Task: estimate the r2SCAN meta-GGA result for a Ga atom (bonded to 4 O; 2.96 Å from the defect) at an O vacancy (charge +2; the missing O was bonded to 4 Zn; nearest metals Zn at 1.8 Å, Zn at 2.1 Å, Zn at 2.4 Å, Zn at 2.5 Å and Ga at 3.0 Å) in amorphous Ga-Zn oxide (Ga:Zn = 1:1) (remark: such values missed their lab check; a learned potential made the glass).
Answer: quadrupole coupling C_Q of ⁷¹Ga 17.7 MHz and field-gradient asymmetry η 0.28